Simulation summary

HSE06 at r2SCAN's lattice run on wurtzite aluminium nitride, carbon–vacancy complex (C_N–V_N), charge +3, Cs symmetry finished: ⟨d(C–Al)⟩ over 2 Al neighbors of the defect C = 1.911 Å